We ran PBEsol ΔSCF on r2SCAN+rVV10 geometries on an F atom (in F4W; bonded to W; F-W 1.93 Å; one of 2 alike) of the adsorbed product of the step WF5* → WF4* + F* (earlier: WF6 dissociates at its bond to F) on clean (100) surface of germanium with p(2×2) ordering of buckled dimers (0.78 nm⁻² coverage) (remark: its lab check passed, but had no case like this; the product may have lower forms; less sure, as electrons probably drifted into a level that the hole pulls down) and found that its F 1s binding energy (referenced to the vacuum level of the adsorbate-free surface, calibrated to one measured line) is 688.65 eV. When the reaction O-H* + MoCl5 → O-MoCl4* + HCl (first ligand exchange) on m-HfO2(-111) surface with mixed hydroxylation, 2.3 bridging and 2.3 terminal OH per nm² (1.31 nm² surface cell) is calculated with HSE06-D3(BJ)//r2SCAN+rVV10 (remark: not checked against measurements; other bonds change too), the E_ads of the unreacted molecule (negative = bound) is -3.28 eV. We ran PBEsol on HSE06 geometries on Si on Ge's site next to a vacancy of O in rutile GeO2 (P42/mnm) (charge +1, spin 1/2, about C2v symmetry, nucleus: O with 3 Ge at 1.88 to 1.90 Å, 1.9 Å from the atom with the most spin, mean of 4 alike) (remark: this charge is never the stable one) and found that its ¹⁷O A_iso is -45.7 MHz, its axial component of the ¹⁷O hyperfine tensor, (A∥ − A_iso)/2 is -5.01 MHz, its ¹⁷O nuclear quadrupole coupling e²Qq/h is 7.79 MHz and its net unpaired spin inside the atomic Voronoi polyhedron is 0.039 electrons. When a single Rh atom adsorbed at the B step edge (triangular microfacet) of Pd(111) is calculated with transition-state theory on RPBE with PBEsol's prefactor (remark: the same calculation in r2SCAN+rVV10 missed its lab check on barriers; the adatom is metastable, as it's lower once it enters or rearranges the surface; the slab's magnetism may be an artefact), the k_edge per path for hopping along the step foot (T = 25 °C) is 480000 s⁻¹, the k_edge per path for hopping along the step foot (T = 100 °C) is 1e+07 s⁻¹, the k_edge per path for hopping along the step foot (T = 250 °C) is 3.5e+08 s⁻¹ and the k_edge per path for hopping along the step foot (T = 400 °C) is 2.4e+09 s⁻¹. We ran r2SCAN+rVV10 on Ca/Sn co-substituted wurtzite AlN with cation-site fractions of 12.5% Ca and 12.5% Sn (0 GPa, one Al36Ca6Sn6N48 quasirandom supercell, spatially uniform +P to −P switching through P6_3/mmc) and found that its transition-state volume per cation is 22.12 Å^3, its c/a ratio in the transition-state geometry is 1.283 and its calculated E_gap (at the transition state) is 1.6 eV. When cleavage through a sheet of As on Si sites in the (111) plane of Si (Fd-3m) (3.9 As per nm² or 1 per 2 primitive cells of the plane, neutral cell, cut between atomic planes 2.36 Å apart) is calculated with r²SCAN, the decohesion energy for complete rigid separation is 2.087 J/m2. When aqueous [VO(C6H5O2)2(H2O)2]⁺ (distorted octahedral, singlet, ligand bound by 2 phenolic O and 1 phenolic OH, protonated at coordinated phenolic O and phenolic O; ligand, in any protonation state: catecholate) is calculated with B3LYP-D4/C-PCM with no outer waters, the vanadium–phenolic O bond length is 1.813 angstrom, the bond length from V to the ligand's phenolic OH is 2.354 Å, the vanadium–oxo bond distance is 1.571 angstrom, the shortest V–OH2 bond length is 2.057 angstrom and the longest V–O(H2O) bond is 2.097 angstrom. We ran r²SCAN on an In atom (bonded to 6 O at 2.09 to 2.47 Å) in amorphous In-Zn oxide (In:Zn = 1:3) (defect-free, quenched sample 7) (remark: such values missed their lab check, which had only other elements; a learned potential made the glass; the sign means little, as η is near 1) and found that its QCC C_Q for In-115 is -203 MHz and its ηQ is 0.95. When a carbon dopant on a silicon site adjacent to a sodium interstitial in α-quartz SiO2 (lowest formation energy configuration for each q) is calculated with r²SCAN (remark: not checked against measurements), the donor level (0/+1) above Ev is 4.70 eV, the pressure derivative of the (+1/0) level position above the valence-band maximum is 168 meV/GPa and the pressure coefficient of EC − ε(+1/0) is -75 meV/GPa. When the reaction CCF2* → CCF* + F* on Ir(100) is calculated with harmonic transition-state theory on optB88-vdW//rev-vdW-DF2 (remark: the same calculation in rev-vdW-DF2 missed its lab check on barriers), the log10(k1/s⁻¹), forward step, T = 200 °C is 6.4, the log10(k1/s⁻¹), forward step, T = 300 °C is 7.5, the log10(k1/s⁻¹), forward step, T = 400 °C is 8.3 and the log10 of the reverse rate constant in s⁻¹ at 300 °C, per site at unit coverages is 4.2. When In on Nb's site in ferroelectric LiNbO3 (R3c) is calculated with HSE06 (remark: this charge state isn't settled), the magnitude of the In displacement from its lattice site for defect charge +1 is 0.23 angstrom. We ran r²SCAN on an Mo atom dissolved interstitially in amorphous Al3O3N (q = 0, ensemble mean over amorphous models, lowest-energy site in each) (remark: a learned potential made the glass) and found that its electrons lost by Mo according to Bader charge analysis is 0.15 e and its spin moment of the whole cell (N↑ − N↓) is 3 μB.